{"compound": "hexagonal VSi2", "method": "a calculation of the electrons' pair interaction (RPA screening on LDA's bands)", "dimensionless screened Coulomb repulsion μ": 0.47}
{"compound": "Ni3Cu7", "space_group": "C2/m, #12", "method": "a calculation of the electrons' pair interaction (RPA screening on LDA's bands)", "dimensionless screened Coulomb repulsion μ": 0.26}